## VNiGa (P-6m2), Si atom occupying a Ga lattice site, sublattice concentration 1/12
DFT-PBEsol results
substitution energy: -0.79 eV

## YZrTiNi9 (R3m)
DFT (LDA) results
density of states within about 0.4 eV of the Fermi level: 1.097 states/eV per atom

## Mn4FeNi5 (P4/mmm)
DFT-HSE06 results
net magnetic moment: 2.40 μB/atom

## ordered Ge0.5Si0.5O2 (P21/c), neutral vacant Ge site, 36-site supercell
DFT-PBEsol results
remark: doubtful: the moment doesn't fit the electron count, so bands are partly filled on this k-mesh
net spin moment of the cell: 3.218 μB
largest spin moment on one atom: 0.370 μB

## VMn2As (Fm-3m), (110) surface, 4.0 Å film
DFT-PBEsol results
remark: doubtful
mean distance to the nearest neighbour: 2.346 Å
distance between the film's outermost nuclei: 2.438 Å
shortest distance between two atoms: 2.311 Å

## CoCu3Al4 (110) surface (P4/mmm), film thickness 8.2 Å
WC results
remark: doubtful: it includes the strain energy of another functional's geometry
surface energy: 1.53 J/m2

## HfTi2Si2 (P4/mbm), neutral C at an interstitial site, 30-site supercell
DFT-r2SCAN results
largest shift of a host atom: 0.196 Å

## In2GaBAs4 (Pmm2), C atom occupying an As lattice site (next to 2 B), sublattice concentration 1/16
DFT-HSE06 results
calculated widest gap near the Fermi level: 0.214 eV
calculated gap between filled and empty levels: 0.000 eV

## ScNi2Sb (Fm-3m), Ga atom occupying a Sb lattice site, sublattice concentration 1/8
DFT-PBEsol results
lattice constant a: 6.147 Å
mean distance from the doped site to its 8 nearest neighbours: 2.571 Å
change in volume per atom: -1.146 %

## LaAg4Zn (F-43m)
DFT-PBEsol results
density of states within about 0.4 eV of the Fermi level: 0.462 states/eV per atom

## Sr2HfTe4 (010) surface (Pbam), film thickness 13.1 Å
N12-SX results
calculated smallest direct gap: 1.452 eV

## LuHCl, C substituting for H in a sheet, 1 in 8
DFT-r2SCAN results
remark: doubtful
work function: 3.83 eV

## silver(I) tricyanomethanide (AgC4N3) (Ima2), sheet, 1-layer
DFT (LDA) results
ionization energy: 6.11 eV

## MoCrAsP3 (Cm)
DFT-PBEsol results
density of states within about 0.4 eV of the Fermi level: 0.379 states/eV per atom
energy of mixing from MoCrAs4 and MoCrP4 in the Cm structure: 33.44 meV/atom

## MgCd3Te4 (Pmm2), Ga substituting for Cd (site 1 of 2), 1 in 12
r2SCAN+rVV10 results
remark: doubtful: it includes the strain energy of another functional's geometry
substitution energy: 1.22 eV

## Hf4FeZn3 (P4/mmm)
DFT-r2SCAN results
density of states within about 0.4 eV of the Fermi level: 0.458 states/eV per atom
spin polarisation near the Fermi level: 13.13 %
largest spin moment on one atom: 1.469 μB